First-principles data

| crystal | case | functional | remark | trap energy E_T − E_V for the +2/0 transition, with respect to the a-Al2O3 valence band [eV] |
|---|---|---|---|---|
| oxygen vacancy near the a-Al2O3/a-SiO2 interface | 0.5 Å into the amorphous SiO2 from interface 1 | HSE | one site in one model; includes a wider rearrangement of the stack; this method missed its lab check | 2.48 |